Computed values

formula	symmetry	case	method	result
NaIn2	P6/mmm	(10-11) surface, 11.1 Å film	PBE	avg. NN distance rNN 3.106 Å; film thickness (nucleus to nucleus) 8.985 Å; shortest nearest-neighbor distance 2.952 Å
TaAsP	C2/m	(100) surface, 11.9 Å film	PBEsol	avg. NN distance rNN 2.544 Å; film thickness (nucleus to nucleus) 10.25 Å; shortest nearest-neighbor distance 2.428 Å
PbAl2HfO6	P-3m1	(11-20) surface, 5.2 Å film	PBE	avg. NN distance rNN 1.907 Å; film thickness (nucleus to nucleus) 3.850 Å; shortest nearest-neighbor distance 1.718 Å
Mo1 S1 Se1	Pm, monoclinic	two-dimensional (2D) nanosheet, N = 2 layers	PBE+D3(BJ)	avg. NN distance rNN 2.443 Å; thickness excluding van der Waals radii 9.520 Å; average spacing between adjacent layers 6.175 Å